- Co5AlO8 in R-3m: r²SCAN+U mean phonon frequency (Co) 302 cm-1, mean phonon frequency (Al) 428 cm-1, mean phonon frequency (O) 528 cm-1
- ordered Cd0.75Zn0.25O in #31: r²SCAN mean phonon frequency 270 cm-1, Debye temperature of the mean phonon frequency 517 K, widest phonon gap 115 cm-1, zero point energy 50.2 meV/atom, isochoric specific heat at 298 K 0.359 J/(g K)
- Cu2CdGeTe2Se2 in Fmm2: r²SCAN+rVV10 mean phonon frequency (Cu) 122 cm-1, mean phonon frequency (Cd) 95 cm-1, mean phonon frequency (Ge) 183 cm-1, mean phonon frequency (Te) 119 cm-1, mean phonon frequency (Se) 150 cm-1
- MnCo5Se8 in #216: r²SCAN mean phonon frequency (Co) 226 cm-1, mean phonon frequency (Mn) 190 cm-1, mean phonon frequency (Se) 175 cm-1
- BiCrSbO6 in P42nm: r²SCAN+U mean phonon frequency 350 cm-1, Debye temperature of the mean phonon frequency 671 K, widest phonon gap 16 cm-1, zero point energy 65.1 meV/atom, isochoric specific heat at 298 K 0.362 J/(g K)
- NaFeF3 in Cmcm: r²SCAN+U mean phonon frequency (Na) 178 cm-1, mean phonon frequency (Fe) 217 cm-1, mean phonon frequency (F) 264 cm-1
- gadolinium monotelluride (GdTe) in #225: r²SCAN+rVV10 mean phonon frequency (Gd) 84 cm-1, mean phonon frequency (Te) 117 cm-1
- B19 PtV in #51: r²SCAN mean phonon frequency (V) 222 cm-1, mean phonon frequency (Pt) 130 cm-1
- MoZrO4 in #12: r²SCAN+U mean phonon frequency (Zr) 207 cm-1, mean phonon frequency (Mo) 238 cm-1, mean phonon frequency (O) 431 cm-1
- Ag7ZnF12 in R-3: r²SCAN mean phonon frequency 177 cm-1, Debye temperature of the mean phonon frequency 339 K, widest phonon gap 27 cm-1, zero point energy 32.9 meV/atom, isochoric specific heat at 298 K 0.439 J/(g K)
- CdAg4Ge2S7 in #9: r²SCAN mean phonon frequency (Ag) 66 cm-1, mean phonon frequency (Cd) 92 cm-1, mean phonon frequency (Ge) 202 cm-1, mean phonon frequency (S) 250 cm-1
- FeNd3O6 in #36: r²SCAN+U mean phonon frequency (Nd) 144 cm-1, mean phonon frequency (Fe) 273 cm-1, mean phonon frequency (O) 393 cm-1
- K3SbS4 in Cmc21: r²SCAN+rVV10 mean phonon frequency (K) 112 cm-1, mean phonon frequency (Sb) 161 cm-1, mean phonon frequency (S) 207 cm-1
- vanadyl molybdate (VMoO5) in #8: r²SCAN+U mean phonon frequency (V) 317 cm-1, mean phonon frequency (Mo) 272 cm-1, mean phonon frequency (O) 449 cm-1
- CdRbPO4 in #11: r²SCAN mean phonon frequency (Rb) 82 cm-1, mean phonon frequency (Cd) 121 cm-1, mean phonon frequency (P) 618 cm-1, mean phonon frequency (O) 471 cm-1
- B-type Sc2O3 in C2/m: r²SCAN mean phonon frequency (Sc) 281 cm-1, mean phonon frequency (O) 430 cm-1
- Dy3Ni6Ga2 in Im-3m: r²SCAN mean phonon frequency (Dy) 104 cm-1, mean phonon frequency (Ni) 166 cm-1, mean phonon frequency (Ga) 169 cm-1
- sodium sulfate-III: r²SCAN mean phonon frequency (Na) 180 cm-1, mean phonon frequency (S) 686 cm-1, mean phonon frequency (O) 495 cm-1
- AlYSe3 in #36: r²SCAN+rVV10 mean phonon frequency (Y) 144 cm-1, mean phonon frequency (Al) 300 cm-1, mean phonon frequency (Se) 139 cm-1
- SnGd2S5 in #55: r²SCAN mean phonon frequency (Gd) 102 cm-1, mean phonon frequency (Sn) 136 cm-1, mean phonon frequency (S) 237 cm-1
- CaSrLi4Si2O8 in #57: r²SCAN mean phonon frequency (Li) 455 cm-1, mean phonon frequency (Sr) 130 cm-1, mean phonon frequency (Ca) 225 cm-1, mean phonon frequency (Si) 585 cm-1, mean phonon frequency (O) 468 cm-1
- zircon scandium vanadate: r²SCAN mean phonon frequency (Sc) 238 cm-1, mean phonon frequency (V) 429 cm-1, mean phonon frequency (O) 433 cm-1
- Na3Mg2P5O16 in P2/c: r²SCAN mean phonon frequency (Na) 174 cm-1, mean phonon frequency (Mg) 313 cm-1, mean phonon frequency (P) 645 cm-1, mean phonon frequency (O) 526 cm-1
- C6H5O2N in P-1: r²SCAN+rVV10 mean phonon frequency (C) 881 cm-1, mean phonon frequency (H) 1630 cm-1, mean phonon frequency (O) 491 cm-1, mean phonon frequency (N) 727 cm-1